Simulation summary

With PBEsol on r2SCAN+rVV10 geometries, we obtain for a free-standing (110) film of 8 cation layers cut from polar orthorhombic (Pca21) HfO2 (polar axis c, 1×2 cell, bare) (remark: not checked against measurements) a surface energy per unit area (mean of both faces) of 1.7 J/m^2, an energy measured from that of the bulk P21/c monoclinic structure of 538.7 meV per cation, a polymorph energy of the bulk from which the slab was cut, measured from the monoclinic (P21/c) bulk of 60.0 meV per cation and an abs(E_vac(top face) − E_vac(bottom face)) of 0.00 eV.
With PBEsol on r2SCAN+rVV10 geometries, we obtain for a free-standing ZrO2 slab (parent phase: monoclinic P21/c, orientation: (-101), cation layers: 8) (adsorbate density 1 H2O/35 Å² on each face) (remark: the same calculation in r2SCAN+rVV10 missed its lab check) a surface energy per unit area (mean of both faces, relative to the crystal and free H2O at 0 K) of 0.6 J/m^2 and a binding energy per adsorbed H2O relative to the pristine film (negative for favorable binding) of -1.547 eV.
Calculations on a freestanding Hf0.5Zr0.5O2 membrane with (101) faces and 8 cation layers, derived from the tetragonal P42/nmc polymorph (hkl relative to a 3.6 Å × 3.6 Å × 5.2 Å cell, alternating Hf and Zr cation planes, unpassivated) with r2SCAN on r2SCAN+rVV10 geometries (remark: not checked against measurements) yield a surface energy per unit area (mean of both faces) of 1.3 J/m^2, an energy measured from that of the bulk P21/c monoclinic structure of 338.8 meV per cation, a polymorph energy of the bulk from which the slab was cut, measured from the monoclinic (P21/c) bulk of 114.1 meV per cation and an abs(E_vac(top face) − E_vac(bottom face)) of 0.02 eV.